We ran BLYP on rhombohedral V-Mn-Al compound V3Mn2Al2 in R-3m (remark: doubtful) and found that its electronic DOS in a window of about ±0.4 eV centered on the Fermi energy is 0.837 states/eV per atom, its degree of spin polarisation around EF is -21.50 % and its maximum local spin moment is 1.282 μ_B. We ran r²SCAN+D3(BJ) on selenium substituting for sulfur (SeS) in rhombohedral Zr2PS2 in R-3m (1 in 14) and found that its electronic DOS in a window of about ±0.4 eV centered on the Fermi energy is 0.331 states/eV per atom. We ran GGA-PBEsol on a neutral titanium-on-aluminum antisite defect (TiAl) in rhombohedral Ti-Mo-Al compound Ti3Mo3Al2 in R32 (32-atom cell) and found that its electronic DOS in a window of about ±0.4 eV centered on the Fermi energy is 1.085 states/eV per atom. When indium substituting for magnesium (InMg) in orthorhombic Ca-Mg-Cu compound CaMgCu in Pbcm (1 in 8) is calculated with SCAN+rVV10, the electronic DOS in a window of about ±0.4 eV centered on the Fermi energy is 0.483 states/eV per atom. We ran DFT-LDA on tetragonal Y-Pd-Cu compound Y5PdCu4 in P4/mmm and found that its electronic DOS in a window of about ±0.4 eV centered on the Fermi energy is 0.745 states/eV per atom. When trigonal ZrNb2Si2C5 in P3m1 is calculated with WC, the electronic DOS in a window of about ±0.4 eV centered on the Fermi energy is 0.304 states/eV per atom. When orthorhombic Fe-Co-Al compound FeCo2Al8 in Immm is calculated with r²SCAN (remark: not the ground state), the electronic DOS in a window of about ±0.4 eV centered on the Fermi energy is 0.243 states/eV per atom, the degree of spin polarisation around EF is 15.65 % and the maximum local spin moment is 1.444 μ_B. When tetragonal barium iridium germanide (BaIrGe) in P4/nmm is calculated with HSE, the electronic DOS in a window of about ±0.4 eV centered on the Fermi energy is 0.475 states/eV per atom. When indium substituting for nickel (InNi) in L12 Ni3Fe in Pm-3m (16.7% In) is calculated with HSE12s (remark: doubtful: the run may have ended in a false, metastable or unconverged electronic or spin state), the electronic DOS in a window of about ±0.4 eV centered on the Fermi energy is 0.242 states/eV per atom, the degree of spin polarisation around EF is -19.63 %, the net μ_spin per cell is 11.49 μ_B and the maximum local spin moment is 3.560 μ_B. When monoclinic Ca2YAu2AgIn3 in Cm is calculated with AM05, the electronic DOS in a window of about ±0.4 eV centered on the Fermi energy is 0.505 states/eV per atom. We ran r²SCAN on palladium substituting for indium (PdIn) in D019 Ni3In (1 in 6) and found that its electronic DOS in a window of about ±0.4 eV centered on the Fermi energy is 0.930 states/eV per atom, its degree of spin polarisation around EF is -51.37 %, its net μ_spin per cell is 7.1 μ_B and its maximum local spin moment is 0.481 μ_B. We ran SG4 on S substituting for O (site 4 of 4) in Ba2V5O9 in P4/mmm (1 in 18) and found that its electronic DOS in a window of about ±0.4 eV centered on the Fermi energy is 0.417 states/eV per atom. We ran r²SCAN on a neutral missing cobalt atom (VCo) in rhombohedral cobalt iridium fluoride (CoIrF6) in R-3 (32-atom cell) and found that its electronic DOS in a window of about ±0.4 eV centered on the Fermi energy is 0.393 states/eV per atom, its degree of spin polarisation around EF is -94.08 %, its net μ_spin per cell is 15 μ_B and its maximum local spin moment is 2.780 μ_B. When a neutral missing barium atom (VBa) (13-fold site) in triclinic barium bismuth phosphide (Ba5Bi2P) in P-1 (32-atom cell) is calculated with r²SCAN, the electronic DOS in a window of about ±0.4 eV centered on the Fermi energy is 0.375 states/eV per atom. We ran GGA-PBEsol on barium substituting for niobium (BaNb) in trigonal niobium monosulfide in P3m1 (1 in 18) and found that its electronic DOS in a window of about ±0.4 eV centered on the Fermi energy is 0.602 states/eV per atom. When a neutral fluorine interstitial defect (F_{i}) in trigonal LaIrSbO6 in P312 (27-atom cell) is calculated with GGA-PBEsol, the electronic DOS in a window of about ±0.4 eV centered on the Fermi energy is 0.420 states/eV per atom, the degree of spin polarisation around EF is -37.86 %, the net μ_spin per cell is 3.977 μ_B and the maximum local spin moment is 0.649 μ_B.